DFT results

Compound & Symmetry & Functional & Volume-normalized absorption cross section of a small nanosphere in water (400–700 nm) [μm²/μm³] & Volume-normalized absorption cross section of a small nanosphere in water (700–1350 nm) [μm²/μm³] \\
\hline
FeNi3 & R-3m & r2SCAN & 14 & 4.1 \\